Computed values

crystal  symmetry  case  functional  remark  result
the reaction Mo(C6H6)(CO)3* → Mo(cyclo[CCHCHCHCHCH])(CO)3* + H* on Mo(110) precovered with 11.4 H per nm²  -  1.75 nm² cell  harmonic transition-state theory on RPBE//rev-vdW-DF2  the barrier may be too high, as the path starts above the reactants' lowest state; may be too fast, as any rise to the separated fragments isn't counted  log10 k_fwd (s⁻¹) at 200 °C -9.5; log10 k_fwd (s⁻¹) at 300 °C -5.4; log10 k_fwd (s⁻¹) at 400 °C -2.4; log10(sr) at 300 °C, with sr the reactive sticking coefficient without blocking by the layer -10.6
TiAl  P4/mmm  L1_0, uniaxial tensile stress along [110] with the remaining stress components relaxed to zero  r²SCAN  past the first instability in r2SCAN  volume strain εV in tension at ε = 16.2% 4.0 %; volume strain εV in tension at ε = 17.5% 3.6 %